According to r²SCAN, zirconium iridium gallium silicide (Zr2Ir4GaSi3) in P-4m2 has an unscreened plasma energy of the conduction electrons of 3.86 eV, a smallest principal Drude plasma energy ħω_p of 2.55 eV, a lowest plasmon energy ħω_pl of 20.83 eV, a solar energy absorption of an opaque layer of 48 %, a VLT (10 nm film) of 25 % and a spectral extent of optical hyperbolicity of 0.00 eV.